At the GGA-PBEsol level, cubic Sr2ZnTeO6 (space group Fm-3m, No. 225) shows a mean atomic volume of 12 Å3/atom.
At the HSE level, the (110) facet of rock-salt barium telluride (space group Fm-3m, No. 225) (film thickness 5.0 Å) shows an ionization energy of 5.0 eV. Experimentally, BaTe (cubic, Fm-3m) has an ionisation energy of 4.8 eV (298 K, photoelectric threshold).
At the r²SCAN level, monoclinic ZnCuSi2O6 (space group Cm, No. 8) shows a net spin moment of 0.1 μB per atom.
At the rev-vdW-DF2 level, a two-dimensional crystal of rhombohedral Ge2MnTe4 (space group R3m, No. 160) (1 ML) shows a ΔE_f of -0.1 eV atom⁻¹.
According to HSE, the (11-20) facet of rhombohedral Al2NP (space group R3m, No. 160) (film thickness 5.2 Å) has a calculated energy band gap of 1.6 eV.
According to LDA, the (010) facet of orthorhombic ordered PdSi0.5Ge0.5 (space group Pmc2_1, No. 26) (film thickness 6.2 Å) has a work function of 4.5 eV.
At the LDA level, trigonal InAl3Ga2As6 (space group P3m1, No. 156) shows a calculated energy band gap of 0.2 eV.
At the GGA-PBEsol level, a two-dimensional crystal of CdMnBr2Cl2 shows a mean distance to the closest neighbouring atom of 2.603 Å, a distance between the outermost atomic planes of 3.184 Å, a lattice constant a of 3.778 Å, a lattice constant b of 6.640 Å, a mean bond length at the Cl site for 3-fold coordination of 2.577 Å and a mean bond length at the Br site for 3-fold coordination of 2.714 Å.